r²SCAN+rVV10 predicts that wurtzite ZnO with 25% Ca on the cation sublattice (film orientation (0001), +2% biaxial strain, Zn36Ca12O48 simulation cell, one quasi-random structure) has an effective coordination number of Zn of 4.0, a mean bond length of Zn of 1.990 Å, an effective coordination number of Ca of 4.3, a mean bond length of Ca of 2.245 Å, an effective coordination number of O of 3.7 and a mean bond length of O of 2.026 Å. r²SCAN+rVV10 gives rutile TiO2 with 1 Zn for Ti and 2 F for O in 16 formula units (lowest arrangement found, stress-free, space group C2/m) (remark: not checked against measurements) an effective coordination number of Zn of 5.9, a largest displacement of Zn from its ideal site of 0.00 Å, a largest displacement of O from its ideal site of 0.06 Å and a largest displacement of F from its ideal site of 0.15 Å. r²SCAN+rVV10 predicts that sphalerite-type ZnS with Mg occupying 50% of the cation sublattice (relaxed lattice parameters and positions (zero stress), one Zn24Mg24S48 SQS, no configurational averaging) has an effective coordination number of Zn of 4.0, a mean bond length of Zn of 2.342 Å, an effective coordination number of Mg of 4.0, a mean bond length of Mg of 2.430 Å, an effective coordination number of S of 4.0 and a mean bond length of S of 2.382 Å. r²SCAN+rVV10 gives Cd-substituted ZnO in the layered hexagonal phase, kept flat, with Cd at 25% cation-site occupancy (epitaxially strained to the (0001) plane of the wurtzite phase at +1% biaxial strain, single Zn36Cd12O48 SQS) an effective coordination number of Zn of 3.3, a mean bond length of Zn of 1.919 Å, an effective coordination number of Cd of 4.2, a mean bond length of Cd of 2.165 Å, an effective coordination number of O of 3.3 and a mean bond length of O of 1.960 Å.